r2SCAN meta-GGA predicts that LaYAl4 (F-43m) has a magnetic moment of 0.00 μB/atom.
r2SCAN meta-GGA predicts that Sr2NiIrO6 (I4/m) has a magnetic moment of 0.00 μB/atom.
r2SCAN+rVV10 gives Nb5Co (Cmmm) a magnetic moment of 0.14 μB/atom.
r2SCAN meta-GGA gives Hf6N (P-31m) a magnetic moment of 0.00 μB/atom.
r2SCAN meta-GGA predicts that CeNi4Zn8 (I4/mmm) has a magnetic moment of 0.00 μB/atom.
r2SCAN meta-GGA gives Hf3Rh4Si4 (Immm) a magnetic moment of 0.00 μB/atom.
HSEsol gives SrBi2Nb2O9 (Cmc2_1) a magnetic moment of 0.00 μB/atom.
r2SCAN meta-GGA predicts that KCO2N5 (P2_1/c) has a magnetic moment of 0.00 μB/atom.
r2SCAN meta-GGA gives HgZn2Te3 (Cc) a magnetic moment of 0.00 μB/atom.
r2SCAN+rVV10 gives Zr3Te2 (I4/mmm) a magnetic moment of 0.00 μB/atom.
r2SCAN+U gives MgHfBr6 (R3) a magnetic moment of 0.00 μB/atom.
r2SCAN meta-GGA gives AgCu2NbSe4 (P-42m) a magnetic moment of 0.00 μB/atom.
r2SCANh predicts that Li3Ni5O10 (P1) has a magnetic moment of 0.00 μB/atom.
HSE06 hybrid DFT predicts that Cs3ErTe3 (C2/m) (remark: 4f moments left out) has a magnetic moment of 0.00 μB/atom.
r2SCAN+rVV10 gives In4Sb3P (P-43m) a magnetic moment of 0.00 μB/atom.
r2SCAN meta-GGA predicts that Ba2Cu(AsO4)2 (C2/m) has a magnetic moment of 0.00 μB/atom.
r2SCAN meta-GGA gives Mo2Ni3P (P63/mmc) (remark: the magnetic order is undecided) a magnetic moment of 0.21 μB/atom.
r2SCAN meta-GGA gives LuBiO2 (R-3m) a magnetic moment of 0.00 μB/atom.
r2SCAN meta-GGA predicts that Zr3C2Bi (P6_3/mmc) has a magnetic moment of 0.00 μB/atom.
r2SCAN meta-GGA gives Sr2Mn2CuAs2O2 (I-4m2) a magnetic moment of 0.01 μB/atom.
r2SCAN meta-GGA gives Pm2Ag (P4/mmm) (remark: 4f moments left out) a magnetic moment of 0.00 μB/atom.
vdW-DF-cx gives InAlS2 (P3m1) a magnetic moment of 0.00 μB/atom.
r2SCAN+rVV10 predicts that Cd2ZnTe2Se (Cmc2_1) has a magnetic moment of 0.00 μB/atom.
r2SCAN+U+rVV10 gives Mg3V2O8 (Cmce) a magnetic moment of 0.00 μB/atom.